Simulation summary

ZB GaAs, As_Ga defect, net charge +2 e by r²SCAN → As Bader charge (one atom, 0.0 Å from the defect center) 0.07 e, average Bader charge of 4 As atoms 2.5 Å from the defect center -0.42 e, average Bader charge of 9 Ga atoms 4.0 Å from the defect center 0.66 e, average Bader charge of 3 Ga atoms 4.1 Å from the defect center 0.66 e